First-principles data

Task: estimate the r2SCAN with HSE06 band edges result for Pt on Ga's site in zinc-blende GaP (F-43m) (remark: spin-orbit coupling matters here, and is left out; less sure for a partly filled d or f shell).
Answer: trap level E_t − E_v (+/0) 0.56 eV, trap depth E_c − E_t (+/0) 1.70 eV, trap level E_t − E_v (0/-) 0.91 eV, trap depth E_c − E_t (0/-) 1.35 eV, trap level E_t − E_v (-/2-) 1.61 eV and trap depth E_c − E_t (-/2-) 0.65 eV